First-principles data

| Crystal | Case | Method | Remark | Electric quadrupole interaction constant C_Q(⁶⁷Zn) [MHz] | EFG asymmetry parameter η |
|---|---|---|---|---|---|
| a-InGaZnO4 at a low density of 5.53 g/cm³ | Zn atom (bonded to 4 O; 3.00 Å from the defect) at an O vacancy (charge +2; the missing O was bonded to 3 In and 1 Ga; nearest metals In at 1.7 Å, Ga at 2.5 Å, In at 2.5 Å, In at 2.6 Å and Zn at 3.0 Å) | r2SCAN | such values missed their lab check; a learned potential made the glass; includes a lasting rearrangement of the glass | -19.0 | 0.82 |